[r2SCAN+rVV10] α-cristobalite SiO2(101) with 4.9 single silanols per nm², band of the C-H stretch of CH3 bonded to N (mixed with the antisymmetric C-H stretch of CH3 bonded to N; the higher in wavenumber of 2 such; one mode per cell) at the reacting site after the step La-O-H* + Hf(NMe2)4 → La-O-Hf(NMe2)3* + HNMe2 (earlier: LaCp3 binds at O-H and loses Cp as CpH, then H2O replaces the grafted group's Cp with OH, releasing CpH (twice)), 1.6 nm² cell (remark: not checked against measurements; other bonds also changed, which the equation doesn't show; the product may have lower forms): infrared intensity (per cell, field normal to the surface) = 50 km/mol